Computed values

At the HSE06 on r²SCAN geometries level, the O atom (of those within 4 Å) whose 1s level changes most at an O vacancy holding one H (charge +1) in amorphous indium-zinc oxide (1:1 In:Zn) (remark: such values missed their lab check; a learned potential made the glass; some sites aren't minima in HSE06; some sites include a lasting rearrangement of the glass) shows an average absolute ¹⁷O quadrupole coupling constant C_Q for 21 sites of 3.07 MHz, a smallest magnitude of C_Q = e²qQ/h for ¹⁷O among 21 sites of 1.55 MHz, a greatest magnitude of C_Q = e²qQ/h for ¹⁷O among 21 sites of 5.63 MHz, a 1σ width of the distribution of oxygen-17 quadrupolar coupling (C_Q) magnitudes over 21 sites of 1.06 MHz, a site-averaged magnitude of C_Q for ¹⁷O coordinated to 2 In and 2 Zn (7 sites) of 2.96 MHz and a site-averaged magnitude of C_Q for ¹⁷O coordinated to 3 In and 1 Zn (7 sites) of 2.65 MHz.

According to HSE06 on r²SCAN geometries, a hydroxyl's O at interstitial H (charge +1) in amorphous In-Zn oxide (In:Zn = 2:1) (remark: such values missed their lab check; a learned potential made the glass; some sites aren't minima in HSE06; some sites include a lasting rearrangement of the glass) has a mean magnitude of the nuclear quadrupole coupling constant C_Q of ¹⁷O over the 10 sites bonded to 3 In of 5.41 MHz, a site-averaged magnitude of C_Q for ¹⁷O coordinated to 1 In and 1 Zn (3 sites) of 6.19 MHz and a site-averaged magnitude of C_Q for ¹⁷O coordinated to 1 In and 2 Zn (4 sites) of 5.02 MHz.

According to LAK on r²SCAN geometries, a hydroxyl's O at interstitial H (charge -1; with two electrons trapped on metals) in amorphous indium-gallium oxide (3:1 In:Ga) (remark: such values missed their lab check; a learned potential made the glass; most sites may ionize in a larger cell; some sites aren't minima in HSE06; some sites include a lasting rearrangement of the glass; most sites are probably less stable than at charge +1) has a mean magnitude of the nuclear quadrupole coupling constant C_Q of ¹⁷O over the 9 sites bonded to 3 In of 4.58 MHz and a site-averaged magnitude of C_Q for ¹⁷O coordinated to 1 In and 1 Ga (4 sites) of 5.06 MHz.

According to HSE06 on r²SCAN geometries, the O atom (of those within 4 Å) whose 1s level changes most at an O vacancy (charge 0) in amorphous indium-gallium oxide (1:5 In:Ga) (remark: such values missed their lab check; a learned potential made the glass; some sites include a lasting rearrangement of the glass) has a site-averaged magnitude of C_Q for ¹⁷O coordinated to 1 In and 2 Ga (11 sites) of 5.05 MHz.

At the r²SCAN level, the O atom (of those within 4 Å) whose 1s level changes most at interstitial H (charge -1) in amorphous gallium-zinc oxide (1:2 Ga:Zn) (remark: such values missed their lab check; a learned potential made the glass; some sites include a lasting rearrangement of the glass; most sites probably have a lower form) shows an average absolute ¹⁷O quadrupole coupling constant C_Q for 29 sites of 4.05 MHz, a smallest magnitude of C_Q = e²qQ/h for ¹⁷O among 29 sites of 1.36 MHz, a greatest magnitude of C_Q = e²qQ/h for ¹⁷O among 29 sites of 6.37 MHz, a 1σ width of the distribution of oxygen-17 quadrupolar coupling (C_Q) magnitudes over 29 sites of 1.54 MHz, a site-averaged magnitude of C_Q for ¹⁷O coordinated to 2 Ga and 1 Zn (6 sites) of 5.30 MHz and a site-averaged magnitude of C_Q for ¹⁷O coordinated to 1 Ga and 2 Zn (8 sites) of 5.28 MHz.